First-principles data

* N₈Si₅Zr (F-43m): PET-OMAD-S (machine-learned potential) bulk modulus 282 GPa
* N₃NbTaZr (C2/m): PET-MAD-S 1.6 (machine-learned potential) bulk modulus 238 GPa